Calculated properties

We ran rVV10+SOC on AuPt₂ (#164) and found that its mean density of states in a window of roughly ±0.2 eV centred on EF is 1.139 states/eV per atom and its Fermi velocity averaged over the Fermi surface is 3.662 10⁵ m/s.

We ran r²SCAN+SOC on a (100) slab of Au₃V (#129) (t_film = 6.2 Å) and found that its mean density of states in a window of roughly ±0.2 eV centred on EF is 0.540 states/eV per atom.

We ran optB86b-vdW on the (100) surface of SnSeTe (C2/m) (5.8 Å film) and found that its mean density of states in a window of roughly ±0.2 eV centred on EF is 0.243 states/eV per atom.

When the (100) surface of Ru2CoAl3 (P4/nmm) (8.3 Å film) is calculated with HISS, the mean density of states in a window of roughly ±0.2 eV centred on EF is 0.334 states/eV per atom.

When a (110) slab of Zn₂Ni₃La (#63) (t_film = 12.2 Å) is calculated with HSE06 hybrid DFT, the mean density of states in a window of roughly ±0.2 eV centred on EF is 0.416 states/eV per atom.

When a (110) slab of La₂MgCa (#99) (t_film = 13.0 Å) is calculated with HSE06 hybrid DFT, the mean density of states in a window of roughly ±0.2 eV centred on EF is 0.941 states/eV per atom.

When the (101) surface of YNi2Zn4 (I4/mmm) (11.7 Å film) is calculated with HSE06 hybrid DFT, the mean density of states in a window of roughly ±0.2 eV centred on EF is 0.439 states/eV per atom.

We ran HSE06 hybrid DFT on a (110) slab of Ni₃CoFe (#107) (t_film = 5.2 Å) (remark: doubtful: the cells may be in different spin or electronic states, so their differences needn't come from the stated change) and found that its mean density of states in a window of roughly ±0.2 eV centred on EF is 0.235 states/eV per atom, its spin polarization around the Fermi energy is -10.35 % and its largest atomic spin magnetic moment is 3.431 μ_B.

We ran HISS on SnNi₂U₂ (#127) and found that its mean density of states in a window of roughly ±0.2 eV centred on EF is 0.656 states/eV per atom, its spin polarization around the Fermi energy is 16.30 % and its largest atomic spin magnetic moment is 1.837 μ_B.

We ran TASK on a (110) slab of NiRhMo₂ (#47) (t_film = 4.4 Å) and found that its mean density of states in a window of roughly ±0.2 eV centred on EF is 0.869 states/eV per atom.

We ran GGA-PBEsol on a (100) slab of In₅Ni₂Zr (#139) (t_film = 8.6 Å) and found that its mean density of states in a window of roughly ±0.2 eV centred on EF is 0.648 states/eV per atom.

We ran r2SCAN meta-GGA on a (100) slab of CeSbTe (#129) (t_film = 8.6 Å) (remark: doubtful: the cell isn't fully relaxed) and found that its mean density of states in a window of roughly ±0.2 eV centred on EF is 0.997 states/eV per atom, its spin polarization around the Fermi energy is 95.82 % and its largest atomic spin magnetic moment is 0.997 μ_B.

When a (010) slab of Co₂NbB₂ (#36) (t_film = 14.2 Å) is calculated with GGA-PBEsol, the mean density of states in a window of roughly ±0.2 eV centred on EF is 0.733 states/eV per atom.

When the (001) surface of VB (Pnma) (6.4 Å film) is calculated with HSE06 hybrid DFT, the mean density of states in a window of roughly ±0.2 eV centred on EF is 0.435 states/eV per atom.

When a (112̄0) slab of Al₂Au₂MgBa (#164) (t_film = 9.0 Å) is calculated with GGA-PBEsol, the mean density of states in a window of roughly ±0.2 eV centred on EF is 0.466 states/eV per atom.

We ran HSE12s on a (100) slab of W₃Zr₃N₄ (#5) (t_film = 11.8 Å) and found that its mean density of states in a window of roughly ±0.2 eV centred on EF is 0.331 states/eV per atom.